[MS2] Hf3Fe3Pb2Ge [P-6, no. 174] (remark: doubtful: it includes the strain energy of another functional's geometry): energy of mixing ΔE_mix (reference states: HfFeGe and HfFePb, both in space group P-62m) = -47.29 meV per atom